First-principles data

At the r²SCAN level, intermetallic Ta₃Mo₅ (#166) shows a modulus of rigidity of 100 GPa, an E-modulus of 265 GPa, a Poisson coefficient of 0.32, a crystal density of 13 g cm⁻³, an incompressibility K of 250 GPa and a universal anisotropy index (5G_V/GR + KV/KR − 6) of 0.36.

According to r²SCAN, intermetallic TaPt₂Cu (#59) has an interband imaginary permittivity ε″ at 0.5 eV of 32, an interband imaginary permittivity ε″ at 0.75 eV of 17, an interband imaginary permittivity ε″ at 1 eV of 17, an interband imaginary permittivity ε″ at 1.25 eV of 22, an interband imaginary permittivity ε″ at 1.5 eV of 25 and an interband imaginary permittivity ε″ at 2 eV of 24.